Computed values

| formula | system | functional | remark | lowest segregation energy, referenced to a substitutional site in bulk Al$_{3}$Sc (negative values favour segregation) [eV] |
|---|---|---|---|---|
| Cu substituting for Al at the coincidence interface of Al3Sc(111) with Ti(0001) | one solute atom per 0.87 nm², matched at 1:4 surface cells, rotated by 0°, Ti strained by -1.6% and -1.6% | PBEsol | not checked against measurements; an idealized interface, with no sites tried inside the Ti | 0.26 |
| Mg on the Al sublattice at the Σ5 (310)[001] symmetric tilt GB of Cu3Au-type Al$_{3}$Sc | solute coverage of one atom per 1.06 nm² | RPBE | not checked against measurements | -0.29 |
| S_Al at the CSL interface between Al$_{3}$Sc(111) and wurtzite AlN(000$\bar{1}$) with N termination of the AlN | 1.16 nm² of interface per solute atom, surface cell ratio 4:13, relative rotation 13.9°, residual AlN strain 3.2% / 3.2% | r²SCAN | not checked against measurements; an idealized interface, with no sites tried inside the AlN; the solute relaxes over 1 Å off that site | -2.12 |